[rev-vdW-DF2] Al(C2H5)3 adsorbed on Al-terminated RuAl(100) precovered with 2.5 acac per nm², 1.61 nm² cell, acac: acetylacetonate: shortest bond from adsorbate Al to surface Al = 2.62 Å, shortest bond from adsorbate Al to surface Ru = 2.71 Å, shortest bond from adsorbate C to surface Al = 2.21 Å, longest Al-C bond length within the adsorbate = 2.21 Å, C-C bond length within the adsorbate = 1.54 Å
[rev-vdW-DF2] Al(N(CH3)2)Cl2 adsorbed on Al-terminated θ-CuAl2(001): shortest bond from adsorbate Al to surface Al = 2.59 Å, shortest bond from adsorbate N to surface Al = 2.01 Å, shortest bond from adsorbate Cl to surface Al = 2.48 Å, Al-N bond length within the adsorbate = 1.96 Å, C-N bond length within the adsorbate = 1.49 Å, longest Al-Cl bond length within the adsorbate = 2.26 Å
[rev-vdW-DF2] Al(CH3CH(CH2)CH3)(Me-amd) adsorbed on Al/Sc-terminated Al3Sc(111), Me-amd: N,N'-dimethylacetamidinate: shortest bond from adsorbate Al to surface Al = 2.75 Å, shortest bond from adsorbate Al to surface Sc = 3.02 Å, shortest bond from adsorbate N to surface Sc = 2.46 Å, longest Al-C bond length within the adsorbate = 2.42 Å, longest C-C bond length within the adsorbate = 1.53 Å, longest Al-N bond length within the adsorbate = 2.00 Å